{"formula": "Mg2Zr3O8", "sg": "C2/m", "xc": "DD-r²SCANH with spin-orbit coupling", "smallest vertical gap relative to the band gap Eg, both from DD-r2SCANH [eV]": 0.15}
{"formula": "Hg3CdTe4", "sg": "P-43m, No. 215", "xc": "r²SCAN+rVV10", "heat of formation [eV per atom]": -0.25}
{"formula": "La35LuMo6O72", "sg": "P1, No. 1", "xc": "r²SCAN", "volume per atom [Å3/atom]": 15.9}
{"formula": "SrPtSi3", "sg": "I4mm, No. 107", "xc": "r²SCAN, at 300 K with vibrations", "vibrationally corrected r²SCAN volume at 300 K [Å3/atom]": 18.72}
{"formula": "HoZnIn", "sg": "P63/mmc", "case": "(10-13) surface", "xc": "r²SCAN", "vacuum work function [eV]": 3.64}
{"formula": "Co14Pd2Si16B", "sg": "P1, No. 1", "case": "ISPIN = 1", "xc": "r²SCAN", "mass per unit volume [g/cm³]": 6.43, "atomisation energy per atom [eV per atom]": 5.07, "DOS(EF) [per eV per atom]": 0.187}
{"formula": "Zr4Ga3C6", "sg": "P63/mmc, No. 194", "xc": "HSE06", "calculated band gap [eV]": 0.00}
{"formula": "PdSe", "sg": "P42/m, No. 84", "case": "(111) slab", "xc": "r²SCAN", "E_surf [J/m^2]": 0.76}
{"formula": "Sc7Au2Te2", "sg": "Imm2, No. 44", "xc": "r²SCAN", "volume per atom [Å3/atom]": 23.1}
{"formula": "chalcopyrite CdSiAs2", "xc": "r²SCAN", "magnetization M [Bohr magnetons per atom]": 0.00}
{"formula": "La3BiO6", "sg": "I213, No. 199", "xc": "HSE06", "calculated minimum vertical gap between the valence and conduction bands [eV]": 3.88}
{"formula": "Ti2CN", "sg": "P4/mmm", "xc": "r²SCAN", "mass per unit volume [g/cm³]": 5.17, "energy relative to competing phases [meV per atom]": 6, "atomisation energy per atom [eV per atom]": 6.94, "DOS(EF) [per eV per atom]": 0.31}
{"formula": "MoGe", "sg": "P213, No. 198", "xc": "r²SCAN+rVV10", "heat of formation [eV per atom]": -0.10}
{"formula": "Ruddlesden-Popper Ba2ZrO4", "sg": "I4/mmm, No. 139", "case": "Rh-for-Zr substitution", "xc": "r²SCAN, against HSE06's band edges", "donor ionization energy ΔED from the conduction band edge [eV]": 3.12, "acceptor transition level relative to the valence band maximum [eV]": 2.00, "depth of the defect's deepest level from the nearer band edge [eV]": 2.00}
{"formula": "Ca2MgPd2", "sg": "Immm, No. 71", "case": "neutral vacant Ca site", "xc": "r²SCAN", "total magnetic moment difference (cell with one vacancy minus perfect cell) [μ_B]": 0.00}
{"formula": "Zr10In3Sb3", "sg": "Fmm2, No. 42", "case": "(111) slab", "xc": "r²SCAN", "E_surf [J/m^2]": 1.47}